First-principles data

Q: What does PBEsol give for AlGaP2 (P3m1)?
A: The static dielectric constant κ is 11.6.

Task: estimate the PET-OMat-S (machine-learned potential) result for C2FV3 (P-4m2).
Answer: single-crystal elastic constant C44 70.74 GPa